## Ni3PdSi4 (I4mm)
DFT-r2SCAN results
atomic volume: 12 Å³ per atom